We ran DFT-HSE06 on a Pb atom occupying a Zn lattice site (Pb_Zn) in ordered Mg0.5Zn0.5O [Pmc21] (alloy with ordered site occupancies) (remark: a further charge may be stable) and found that its most positive stable charge state is 2 e and its lowest stable net charge is 0.00 e. We ran DD-RSH-CAM on a Te atom occupying an As lattice site (Te_As) in luzonite Ga0.75Al0.25As [P-43m] (alloy with ordered site occupancies) (remark: this method missed its lab check) and found that its most positive stable charge state is 1 e and its lowest stable net charge is 0.00 e. When an Ir atom occupying a Zn lattice site (Ir_Zn) in sphalerite (ZnS) is calculated with r2SCAN with HSE06 band edges, the most positive stable charge state is 2 e.